With r²SCAN+rVV10, we obtain for the etch step (*O)3SiF + HF(g) + HF(g) → (*O)2SiF2 + *OH + HF(g) (HF breaking the Si-O back bond, with a second HF as the proton's relay) on α-quartz SiO2 (10-10) slab, vicinal silanol coverage 7.6 nm⁻² (computational cell spanning 1.31 nm² in the surface plane) (remark: not checked against measurements; the reference surface relaxed to a lower form) a pre-reaction coadsorption energy of the two molecules (negative values indicate binding) of -1.36 eV, an E_rxn (non-interacting products minus non-interacting reactants) of 0.00 eV, a ΔE_r for the most favorable site identified (isolated reactants → isolated products) of -0.42 eV and a ΔE (separated reactants → adsorbed products) of -0.35 eV.